Simulation summary

1. Ca3Mg2NbO6 (C2): optB86b-vdW (remark: doubtful: it includes the strain energy of another functional's geometry) energy of mixing from Mg5NbO6 and Ca5NbO6 in the C2/m structure 36.44 meV/atom